Computed values

## a-In–Ga–Zn–O with cation ratio In:Ga:Zn = 1:1:2, Ga atom (with a share of the trapped electrons; neighbours O at 1.84, 1.89 and 1.98 Å; nearest metal Zn at 2.45 Å; 2.1 Å from the defect) at an O vacancy (charge 0; the missing O was bonded to 1 In, 1 Ga and 2 Zn; nearest metals Zn at 1.8 Å, Ga at 2.1 Å, In at 2.5 Å, Zn at 2.6 Å and Zn at 2.9 Å)
HSE06 on r2SCAN geometries results
remark: such values missed their lab check; a learned potential made the glass
C_Q (e²qQ/h) of ⁷¹Ga: -23.6 MHz
asymmetry ηQ of the quadrupole coupling tensor: 0.73

## acid dissociation [WO2F(OH)(H2O)2] ⇌ [WO2F(OH)2(H2O)]⁻ + H⁺ in water
r2SCAN-D4/SMD//B3LYP-D4 with no outer waters and a literature proton hydration energy results
remark: the same calculation in ωB97M-V/SMD missed its lab check; the method's mean absolute error on like measurements is 4.0 log units
acid dissociation constant (pKa) at 25 °C: 2.4

## Al2MgO4 spinel (Fd-3m, no. 227), Fe replacing Al
r2SCAN with HSE06 band edges results
remark: such peaks were too low in GaN; this method missed its lab check on levels
PL band maximum ħω_max for radiative capture of a VBM hole in charge state -1: 3.52 eV

## antimony atom replacing gallium in a free-standing GaTe monolayer
HSE results
remark: a lower bound, as the guest's own compounds aren't counted; not checked against measurements
ΔHf(q = 0), Ga-rich, Sb referenced to its elemental solid: 1.98 eV
ΔHf(q = 0), Te-rich, Sb referenced to its elemental solid: 1.05 eV

## β-Si3N4(0001) with 6.0 OH and 6.0 NH per nm², reaction O-H* + HfI4 → O-HfI3* + HI, 1.50 nm² cell
rev-vdW-DF2//r2SCAN+rVV10 results
remark: r2SCAN+rVV10 missed its lab check on barriers; a lower path may exist; the slab has a lower form
transition-state energy referenced to the reactants at infinite separation: 0.24 eV

## cyclo[CH(O)CHCHCHCH]* → CHCHCHCHCHO* on Co(0001)
rev-vdW-DF2 results
C···C distance in the TS, breaking bond: 2.00 Å
ν_imag of the transition state (magnitude, slab frozen): 235 1/cm
q_Bader(ads) at the TS: -1.08 e
change in forward activation energy on including zero-point energy: -0.05 eV

## surface of dried amorphous SiO2, with exposed Si atoms under strain and 1.4 free OH per square nanometre, N atom (in C3H8N; bonded to 2 C, and to Si of the surface; accepting an H bond from O) of reacted Hf(NEtMe)4 (split into C6H16HfN2 (on O and Si) and 2 × C3H8N (on Si)), coverage 0.69 per nm²
r2SCAN on r2SCAN+rVV10 geometries results
remark: one small patch, and a learned potential made the glass; the surface is metastable, as it has a lower form; other products may be lower
ground-state QTAIM charge of N: -1.51 e
atoms-in-molecules (AIM) charge on N with the core vacancy present and its charge counted: -1.32 e
Bader electron gain ΔN of the adsorbate in response to core ionization (overestimates the transferred charge): 0.17

## 4H-SiC, Zn replacing C, on the 2b site with 4 Si neighbours at a mean 1.88 Å
r²SCAN results
remark: this charge state isn't settled
shortest Zn–Si separation, defect charge +2: 2.20 Å
off-center displacement of Zn (charge state +2): 0.08 Å
shortest Zn–Si separation, defect charge 0: 2.12 Å
off-center displacement of Zn (charge state 0): 0.07 Å